When Ni-Si divacancy in NiSi₂ (Fm-3m, cubic) is calculated with r²SCAN + transition-state theory with r²SCAN vibrations (remark: this method missed its lab check on diffusion in compounds; an unusually large prefactor, for which the harmonic approximation is untested), the base-10 logarithm of the defect diffusivity in cm²/s at 300 °C is -16.2.

When Mo on Si's site paired with one Si vacancy in MoSi₂ (I4/mmm, tetragonal) is calculated with r²SCAN + transition-state theory with r²SCAN vibrations (remark: this method missed its lab check on diffusion in compounds; a lower path may exist; uses lower magnetic states in which it wasn't relaxed), the log10 of the defect diffusion coefficient along the c axis in cm²/s at 300 °C is -29.8.